First-principles data

Crystal, Case, Method, Remark, Result
4H-silicon carbide, "hafnium substituting for silicon (HfSi), 4H polytype, charge 0, on the Si site with 4 C at 1.88 to 1.89 Å, atom: C with 4 Si at 1.91 to 1.92 Å, 3.0 Å from the defect", HSE06 ΔSCF on r2SCAN geometries, such values missed their lab check, core-level C 1s binding-energy shift (relative to the same site in the perfect crystal) 0.22 eV; core-level C 1s binding-energy shift (relative to the mean over C's sites in the perfect crystal) 0.24 eV
bare Mo(110), "C atom (in C2H6N; bonded to 3 H and N; one of 2 alike) of reacted Ta(NMe2)5 (split into C8H24N4Ta (on Mo) and C2H6N (on Mo)), coverage 0.89 per nm²", PBEsol ΔSCF on r2SCAN+rVV10 geometries, not checked against measurements; other products may be lower, "core-level C 1s binding-energy shift (relative to C bonded to 3 H and N in gaseous Ta(NMe2)5, after adding the adsorbate-free surface's work function) -0.49 eV"
amorphous Al2O3 with 7.2 OH per nm², "C atom (bonded to H, C and N; 1.0 Å above the adsorbate-free surface's top heavy atom) of intact adsorbed imidazole, coverage 0.90 per nm²", HSE06 ΔSCF on r2SCAN+rVV10 geometries, "not checked against measurements; one small patch, and a learned potential made the glass; the surface is metastable, as it has a lower form", "core-level C 1s binding-energy shift (relative to C bonded to H, C and N in gaseous imidazole, 1.37 and 1.37 Å from its heavy neighbours) 0.66 eV"
bare Ir(111) surface, "C atom (bonded to 3 H and C) of intact adsorbed acetic acid, areal coverage of 0.98 per square nanometer", PBEsol ΔSCF on r2SCAN+rVV10 geometries, "not checked against measurements; the hole is probably overscreened in this small cell; a charge-transfer final state, so the main line may lie higher", "core-level C 1s binding-energy shift (relative to C bonded to 3 H and C in gaseous AcOH, after adding the adsorbate-free surface's work function) -0.31 eV"
bare (10-10) face of AlN, "C atom (in C5H7O2; bonded to 3 H and C; C-C 1.53 Å) of reacted acetylacetone (enol) (split into C5H7O2 (on Al and N) and H (on N)), areal coverage of 1.08 per square nanometer", HSE06 ΔSCF on r2SCAN+rVV10 geometries, not checked against measurements; other products may be lower, "core-level C 1s binding-energy shift (relative to C bonded to 3 H and C in gaseous Hacac, 1.50 Å from its heavy neighbour) -2.27 eV"
α-cristobalite SiO2(101) with 4.9 single silanols per nm², "C atom (in C8H12Ir; bonded to 2 H and 2 C; one of 4 alike) of the adsorbed product of the step O-H* + Ir(EtCp)(cod) → O-Ir(cod)* + EtCpH (cod = 1,5-cyclooctadiene), coverage 0.61 per nm²", r2SCAN ΔSCF on r2SCAN+rVV10 geometries, not checked against measurements; the product may have lower forms, "core-level C 1s binding-energy shift (relative to C bonded to 2 H and 2 C in gaseous Ir(EtCp)(cod), 1.50 and 1.52 Å from its heavy neighbours) -0.45 eV; initial-state part of the C 1s shift (relative to C bonded to 2 H and 2 C in gaseous Ir(EtCp)(cod), 1.50 and 1.52 Å from its heavy neighbours) 0.11 eV; final-state (screening) part of the C 1s shift (relative to C bonded to 2 H and 2 C in gaseous Ir(EtCp)(cod), 1.50 and 1.52 Å from its heavy neighbours) -0.56 eV"
bare Ru(0001) surface, "C atom (in C10H9Ru; bonded to H, 2 C and Ru, and to Ru of the surface; one of 2 alike) of the adsorbed product of the step RuCp2 → C10H9Ru* + H* (RuCp2 dissociates at a C-H bond of a ring), areal coverage of 0.99 per square nanometer", r2SCAN ΔSCF on r2SCAN+rVV10 geometries, not checked against measurements; the product may have lower forms, "core-level C 1s binding-energy shift (relative to C bonded to H, 2 C and Ru in gaseous RuCp2, after adding the adsorbate-free surface's work function) -0.57 eV; initial-state part of the C 1s shift (relative to C bonded to H, 2 C and Ru in gaseous RuCp2, after adding the adsorbate-free surface's work function) 1.75 eV; final-state (screening) part of the C 1s shift (relative to C bonded to H, 2 C and Ru in gaseous RuCp2, after adding the adsorbate-free surface's work function) -2.32 eV"
clean CoSi2(111) surface with Si–Co–Si trilayer termination, "C atom (in C2H3O; bonded to 3 H and C) of reacted acetic acid (split into C2H3O (on Co and Si) and OH (on Si)), areal coverage of 0.91 per square nanometer", PBEsol ΔSCF on r2SCAN+rVV10 geometries, not checked against measurements; other products may be lower, "core-level C 1s binding-energy shift (relative to C bonded to 3 H and C in gaseous AcOH, after adding the adsorbate-free surface's work function) -1.96 eV"